## F at the Mo(110)/TaN(0001) coincidence interface with Ta-terminated WC-type TaN, lowest-energy site, one solute atom per 1.05 nm², 15:14 surface unit cell match, twist angle 0.4°, TaN strain 1.4% and -0.7%
r2SCAN meta-GGA results
remark: an idealized interface, with no sites tried inside the TaN
shortest F-Ta distance from the solute: 2.02 Å
shortest F-Mo distance from the solute: 2.26 Å
shortest F-N distance from the solute: 2.58 Å
Bader charge of the F solute: -0.83 e
Voronoi volume of the F solute: 11.0 Å³